Computed values

r²SCAN+rVV10 predicts that Fr2TlAuCl6 (space group Fm-3m) has a formation enthalpy of -1.41 eV/atom.